DFT results

We ran RPBE on Al self-diffusion along the Σ19 (331)[1-10] symmetric tilt grain boundary in fcc Al (remark: the same calculation in r2SCAN missed its lab check) and found that its Al vacancy migration energy along [1-10] is 0.25 eV, its Al vacancy migration energy along [11-6] is 0.56 eV and its energy barrier for migration of aluminum self-interstitials parallel to [1-10] is 0.26 eV.